Computed values

r2SCAN+rVV10 run on Si(111), with one H on each top Si atom, etch step (*Si)SiH2Cl → *SiCl + SiH2(g) (SiH2 leaving), 1.15 nm² cell (remark: the saddle covers only part of the step; the saddle may be that of another motion) finished: Si-Cl distance at the transition state (a bond that the reaction forms) = 2.16 Å, scissile Si–Cl bond length in the transition structure = 2.41 Å, scissile Si–Si bond length in the transition-state geometry = 3.73 Å
r2SCAN+rVV10 run on clean (111) facet of Cu, reaction Si2Cl6 → Si2Cl5* + Cl*, cell footprint 0.88 nm² finished: dTS(Si–Cl) of the bond cleaved in the reaction = 2.15 Å, lower bound on ν_imag of the transition state = 131 1/cm
r2SCAN+rVV10 run on low-cristobalite SiO2(101) carrying 4.9 single silanol (≡Si–OH) sites per nm², etch step (*CH2)(*O)2SiF + HCl(g) → (*CH2)(*O)SiClF + *OH (HCl breaking the Si-O back bond; CH2 in place of one of the site's O neighbours), computational cell spanning 1.63 nm² in the surface plane finished: Si-Cl distance at the transition state (a bond that the reaction forms) = 2.43 Å, O-H distance at the transition state (a bond that the reaction forms) = 0.98 Å, scissile Cl–H bond length in the transition structure = 2.12 Å, scissile Si–O bond length in the transition structure = 1.86 Å